At the rev-vdW-DF2 level, substitutional S at the Si site 3.4 Å below the Si/Ti-terminated TiSi(210) surface (axes b < c < a) shows a S height above the topmost atoms of the clean surface of -3.28 angstrom, a distance of S from the ideal lattice position of 0.18 angstrom, a S–Ti nearest-neighbour distance of 2.39 angstrom, a S–Si nearest-neighbour distance of 2.59 angstrom, a Bader effective charge of S of -1.42 e and a maximum relaxation distance of any host atom of 0.11 angstrom.